First-principles data

Calculations on beta-I3InO9 with r²SCAN+rVV10 yield a C15 of 12.8 GPa.
With r²SCAN+U, we obtain for monoclinic double perovskite CrO6SbSr2 (C2/m) a C44 of 36.5 GPa, a C55 of 106 GPa, a C66 of 44.7 GPa, a C15 of 1.0 GPa, a C25 of -10.5 GPa and a C35 of -4.1 GPa.